adsorbate-free RuAl(110), ordered monolayer of the alkyne C6H10 (R-C≡CH → RCC* + ½ H2, R = butyl); r2SCAN+rVV10 on rev-vdW-DF2 geometries (remark: this kind of calculation missed its lab check; r2SCAN+rVV10's magnetism here may be an artefact); packing density with the lowest energy per molecule (out of 3.19, 3.99 and 5.32) 3.99 molecules/nm²
InP (F-43m) with C on 1.56% of the In sites (3.1×10²⁰ cm⁻³), periodic array of neutral dopants, at the undoped r2SCAN+rVV10 lattice, site symmetry 3m, no spin-orbit coupling; TASK on r2SCAN geometries (remark: not checked against measurements; another form is close in energy, and other methods may prefer it; the conduction band edge is ill-defined); shift on doping of the lowest level into which the conduction band edge splits (majority spin) -0.379 eV; spectral weight of the lowest level into which the conduction band edge splits (majority spin) 43 %; shift on doping of the second-lowest level into which the conduction band edge splits (majority spin) 0.225 eV; spectral weight of the second-lowest level into which the conduction band edge splits (majority spin) 51 %
CuBe (space group Pm-3m), in shear on (110) along [1-11], other stresses relaxed; DFT-r2SCAN; volume change (at 17.5% shear strain) 0.9 %; volume change (at 19.2% shear strain) 1.0 %
Si3H8* → SiH3SiHSiH3* + H* on Si-terminated IrSi(011) (b < a < c) with 7.6 Si nm⁻² preadsorbed, 1.57 nm² cell; optB88-vdW//rev-vdW-DF2 (remark: the same calculation in rev-vdW-DF2 missed its lab check on clean surfaces' barriers); activation barrier from the adsorbed reactant 0.16 eV; reverse activation barrier from the separately adsorbed products 1.30 eV; energy of the transition state relative to the gas-phase reactant -0.52 eV